First-principles data

formula  symmetry  theory  result
V4Ru3Ir  Pmmm, orthorhombic  r2SCAN  magnitude of ms(Ru) with SOC 0.21 μB; magnitude of ms(Ir) with SOC 0.16 μB; spin contribution to the total magnetic moment with SOC 4.20 μB per formula unit
Co3Zn10  Fmm2, orthorhombic  r2SCAN  formation enthalpy -0.05 eV/atom